{"compound": "interstitial hydrogen close to the interface of m-HfO₂(001) with amorphous SiO₂", "system": "d = 0.5 Å from interface 1 into a-SiO₂, bonding: 1 O (q = +1), 2 Hf (q = -1)", "method": "HISS", "remark": "one site in one model; its depth differs with its charge; the same calculation in HSE06 missed its lab check", "transition level above valence band of monoclinic HfO2 (+1/-1) [eV]": 4.98}